Simulation summary

tetragonal AcMgHgH (space group P4/nmm, #129) by r2SCAN -> colour CIELAB (L*) 76, colour CIELAB (a*) 2, colour CIELAB (b*) -9, colour CIELAB (C*) 9
rhombohedral MgAg12Al6 (space group R-3, #148) by r2SCAN -> colour CIELAB (L*) 88, colour CIELAB (a*) 0.00, colour CIELAB (b*) 2, colour CIELAB (C*) 2
orthorhombic silver selenide by r2SCAN -> colour CIELAB (L*) 70, colour CIELAB (a*) -2, colour CIELAB (b*) -2, colour CIELAB (C*) 3
tetragonal CaRh4In3 (space group P4/mmm, #123) by r2SCAN -> colour CIELAB (L*) 77, colour CIELAB (a*) 2, colour CIELAB (b*) 2, colour CIELAB (C*) 3
monoclinic Mg8NiGa2 (space group C2/m, #12) by r2SCAN -> colour CIELAB (L*) 88, colour CIELAB (a*) 0.00, colour CIELAB (b*) -1, colour CIELAB (C*) 1
orthorhombic ScZrAl2 (space group Cmmm, #65) by r2SCAN -> colour CIELAB (L*) 77, colour CIELAB (a*) 2, colour CIELAB (b*) 4, colour CIELAB (C*) 4
cubic Zr7Te (space group Fm-3m, #225) by r2SCAN -> colour CIELAB (L*) 79, colour CIELAB (a*) 1, colour CIELAB (b*) -2, colour CIELAB (C*) 2
rhombohedral Ba2Pt6GeB (space group R-3m, #166) by r2SCAN -> colour CIELAB (L*) 78, colour CIELAB (a*) 0.00, colour CIELAB (b*) 3, colour CIELAB (C*) 3
orthorhombic Ba2AgSn3 (space group Fmmm, #69) by r2SCAN -> colour CIELAB (L*) 74, colour CIELAB (a*) 1, colour CIELAB (b*) 6, colour CIELAB (C*) 6
tetragonal Sr2AgGa3Sn4 (space group P-4m2, #115) by r2SCAN -> colour CIELAB (L*) 82, colour CIELAB (a*) 0.00, colour CIELAB (b*) 1, colour CIELAB (C*) 1
monoclinic Ca3Al4Si2 (space group C2/m, #12) by r2SCAN -> colour CIELAB (L*) 73, colour CIELAB (a*) 0.00, colour CIELAB (b*) 2, colour CIELAB (C*) 2
cubic CuZn7 (space group Fm-3m, #225) by r2SCAN -> colour CIELAB (L*) 95, colour CIELAB (a*) -1, colour CIELAB (b*) 2, colour CIELAB (C*) 3
tetragonal YFeCoSi2 (space group I-4m2, #119) by r2SCAN -> colour CIELAB (L*) 69, colour CIELAB (a*) 7, colour CIELAB (b*) 2, colour CIELAB (C*) 7
tetragonal Ba2GeBi5 (space group I4mm, #107) by r2SCAN+rVV10 -> colour CIELAB (L*) 82, colour CIELAB (a*) -3, colour CIELAB (b*) 3, colour CIELAB (C*) 4
Ti2Co3Si2 (space group R3m) by r2SCAN -> colour CIELAB (L*) 77, colour CIELAB (a*) 1, colour CIELAB (b*) -3, colour CIELAB (C*) 3
monoclinic Sr3Y4S8 (space group C2/m, #12) by r2SCAN+rVV10 -> colour CIELAB (L*) 33, colour CIELAB (a*) -2, colour CIELAB (b*) -15, colour CIELAB (C*) 15
tetragonal SrAu3In4 (space group P4/mmm, #123) by r2SCAN -> colour CIELAB (L*) 84, colour CIELAB (a*) -2, colour CIELAB (b*) 2, colour CIELAB (C*) 3
monoclinic Sc2NiSi (space group P2_1/m, #11) by r2SCAN -> colour CIELAB (L*) 77, colour CIELAB (a*) 0.00, colour CIELAB (b*) 3, colour CIELAB (C*) 3
BaIr6Ga12 (space group R-3m) by r2SCAN -> colour CIELAB (L*) 75, colour CIELAB (a*) -3, colour CIELAB (b*) 1, colour CIELAB (C*) 3
orthorhombic Ce2YN3 (space group Immm, #71) by r2SCAN -> colour CIELAB (L*) 63, colour CIELAB (a*) -5, colour CIELAB (b*) 15, colour CIELAB (C*) 16
tetragonal La6CuAl (space group I4/mmm, #139) by r2SCAN -> colour CIELAB (L*) 83, colour CIELAB (a*) 1, colour CIELAB (b*) 0.00, colour CIELAB (C*) 1
tetragonal HoZrSb (space group I4/mmm, #139) by r2SCAN+rVV10 -> colour CIELAB (L*) 71, colour CIELAB (a*) 1, colour CIELAB (b*) -1, colour CIELAB (C*) 1
tetragonal Y2ScPdO (space group P4/mmm, #123) by r2SCAN -> colour CIELAB (L*) 77, colour CIELAB (a*) -11, colour CIELAB (b*) 15, colour CIELAB (C*) 19
rhombohedral BaSrMgRh (space group R3m, #160) by r2SCAN+rVV10 -> colour CIELAB (L*) 75, colour CIELAB (a*) 0.00, colour CIELAB (b*) -3, colour CIELAB (C*) 3